1. Sn located at the Σ7 (321)[-111] symmetrical tilt grain boundary in body-centred cubic Mo, substituting for Mo 2.0 Å from the boundary plane, one solute atom per 0.93 nm²: r2SCAN (remark: this method missed its lab check) E$_{seg}$ relative to a substitutional site in bulk Mo (negative if bound) -0.27 eV
2. Si at the coincidence boundary between Mo (110) and TiN (001), one solute atom per 0.84 nm², matched at 12:10 surface cells, rotated by 26.2°, TiN strained by -1.9% and -4.1%: RPBE (remark: not checked against measurements; an idealized interface, with no sites tried inside the TiN) segregation energy at the preferred site with respect to the substitutional position in bulk Mo (negative = exothermic) -1.43 eV